ordered Cs1.5Rb0.5AuAs [Pm, #6] / r2SCAN+rVV10 / mean electron effective mass 0.40 electron masses
Li2TlPuO6 [R3, #146] / r2SCAN / electrons per atom (filled shells, Pu 5f) 4.7 / band centre from the valence band top (filled shells, Pu 5f) -1.70 eV / electrons per atom (filled shells, O 2p) 4.7 / band centre from the valence band top (filled shells, O 2p) -2.02 eV
Ta3RhBe8 [P3m1, #156] / r2SCAN / interband ε2 (3 eV) 17 / interband ε2 (5 eV) 8.5
MnRh7 [Fm-3m, #225] / HSE06 / calculated band gap 0.00 eV
CuC8H16S4I [I4] / HSE06 / calculated band gap 3.91 eV
Pt6SnSb [P4/mmm] / r2SCAN / unscreened plasma energy of free electrons 3.02 eV / least unscreened plasma energy over polarisations 2.57 eV / lowest plasmon 22.23 eV / sunlight absorbed by an opaque piece 46 % / daylight through a 10 nm film 10 % / width of hyperbolic range 0.00 eV
MgHfIn [P6_3/mmc, #194] / r2SCAN / reflectance (450 nm) 54 % / reflectance (550 nm) 55 % / reflectance (633 nm) 50 % / reflectance (650 nm) 49 %
C16H12 [P2_1/c, #14] / r2SCAN+rVV10 / mean Bader charge (C) -0.04 e / mean Bader charge (H) 0.05 e
Mn2Rh5SnB2 [P4/mbm, #127] / r2SCAN / formation energy -0.52 eV per atom
La2Au7Al12 [P-3, #147] / r2SCAN / resistivity times mean free path along worst axis 24.2 ×10⁻¹⁶ Ω m²
Ca2Au2Bi [Cmmm] / r2SCAN+rVV10 / resistivity times mean free path along worst axis 36.1 ×10⁻¹⁶ Ω m²
La3Ir2Ga2 [Pbcm] / r2SCAN / plasma frequency 1.91 eV / rms Fermi velocity 2.61 ×10⁵ m/s / resistivity times mean free path 38.7 ×10⁻¹⁶ Ω m² / lowest plasma frequency 1.47 eV / highest plasma frequency 2.45 eV / resistivity times mean free path along best axis 24.8 ×10⁻¹⁶ Ω m²
LiHoSe2 [R-3m] / r2SCAN / distance to the next valence band 0.00 eV
NiCu8Au2 [C2/m, #12] / r2SCAN / mean Bader charge (Ni) -0.08 e / mean Bader charge (Cu) 0.13 e / mean Bader charge (Au) -0.47 e
KNaReH9 [Pnma, #62] / r2SCAN + spin-orbit coupling / valence spin splitting 0.00 meV / valence spin splitting coefficient α 0.00 eV Å / conduction spin splitting 0.00 meV / conduction spin splitting coefficient α 0.00 eV Å
LuCmV2O8 [I-4m2] / HSE06 / calculated least direct gap 3.98 eV / calculated band gap with spin-orbit coupling 3.21 eV
CsYbAlTe3 [Cmcm] / r2SCAN+rVV10 / permittivity at 633 nm (ε1) 6.2 / permittivity at 633 nm (ε2) 1.2
K3YPu2Te6 [C2/m, #12] / r2SCAN+rVV10 / volume 36.0 Å³ per atom
Ag2Hf(PO4)2 [P-3, #147] / r2SCAN / mean Bader charge (Ag) 0.76 e / mean Bader charge (Hf) 2.84 e / mean Bader charge (P) 3.89 e / mean Bader charge (O) -1.52 e
Cu2PdAlSe4 [I-42m, #121] / r2SCAN / permittivity at 633 nm (ε1) -2.7 / permittivity at 633 nm (ε2) 1.9
LaNi2Bi2 [P4/nmm, #129] / r2SCAN / colour CIELAB (L*) 74 / colour CIELAB (a*) 1 / colour CIELAB (b*) 7 / colour CIELAB (C*) 7
SrCa2Ga2 [P4/mbm, #127] / r2SCAN / quadrupole coupling size (Ca) 2.23 MHz / highest NQR line (Ca) 0.474 MHz / field gradient Vzz (Ga) -6.58 ×10²¹ V/m² / field gradient's asymmetry (Ga) 0.84 / quadrupole coupling size (Ga) 27.2 MHz / highest NQR line (Ga) 15.1 MHz
FeCoP2 [P2_1/m, #11] / r2SCAN / elastic constant (C11) 462 GPa / elastic constant (C12) 108 GPa / elastic constant (C13) 113 GPa / elastic constant (C22) 356 GPa / elastic constant (C23) 140 GPa / elastic constant (C33) 400 GPa
ScFe4B4 [P2_1/m, #11] / r2SCAN / mean Bader basin volume (Sc) 9.6 Å³ / mean Bader basin volume (Fe) 10.2 Å³ / mean Bader basin volume (B) 8.7 Å³